| Crystal | Symmetry | Method | Remark | Highest optical phonon frequency at Γ [cm-1] |
|---|---|---|---|---|
| Ca₂AgF₆ | P-1 | r2SCAN | without LO-TO splitting | 408 |
| filled skutterudite SrFe₄Sb₁₂ | - | r2SCAN | without LO-TO splitting | 258 |